{"compound": "trigonal CaSiBr", "space_group": "P3̄m1", "method": "DFT-LDA", "heat of formation [eV/atom]": -1.22}
{"compound": "tetragonal Sc₂PtAu", "space_group": "P4/mmm", "method": "r2SCAN meta-GGA", "heat of formation [eV/atom]": -1.07}
{"compound": "rhombohedral KScS₂", "space_group": "R3̄m", "method": "r²SCAN+rVV10", "heat of formation [eV/atom]": -2.06}
{"compound": "orthorhombic TcSb", "space_group": "Pnma", "method": "r²SCAN+rVV10", "heat of formation [eV/atom]": 0.05}
{"compound": "HgCdGeTe4", "space_group": "I-4", "method": "r²SCAN+rVV10", "heat of formation [eV/atom]": -0.22}
{"compound": "tetragonal BaAg₂Sn₂", "space_group": "I4/mmm", "method": "r2SCAN meta-GGA", "heat of formation [eV/atom]": -0.43}
{"compound": "Cs2Ag2Cl", "space_group": "P4/mmm", "method": "vdW-DF3-opt2", "heat of formation [eV/atom]": -0.79}
{"compound": "orthorhombic Rb₃In₃Te₄I₄", "space_group": "P222", "method": "r2SCAN meta-GGA", "heat of formation [eV/atom]": -0.95}
{"compound": "hexagonal Pa₅Si₃", "space_group": "P6₃/mcm", "method": "r2SCAN meta-GGA", "heat of formation [eV/atom]": -0.37}
{"compound": "monoclinic Na₂NiRuAs₂", "space_group": "P2₁/m", "method": "r2SCAN meta-GGA", "heat of formation [eV/atom]": -0.45}
{"compound": "tetragonal Y₂Mg₂Ru", "space_group": "I4/mmm", "method": "r²SCAN+rVV10", "heat of formation [eV/atom]": -0.23}
{"compound": "rhombohedral BaHfCl₆", "space_group": "R3̄", "method": "r²SCAN+rVV10", "heat of formation [eV/atom]": -2.47}